First-principles data

Formula	Symmetry	Case	Theory	Electron affinity [eV]
SnSSe	P3m1, #156	2D slab, 2-layer-thick film	PBE0@PBE	4.99
SnScSbTe4	-	2D slab	DFT (PBEsol)	4.26
HfZrSe4(010)	P21/m, #11	7.9-Å-thick slab	DFT (PBEsol)	4.34
GeTiO3	R-3	sheet, 1 layer	rVV10	3.84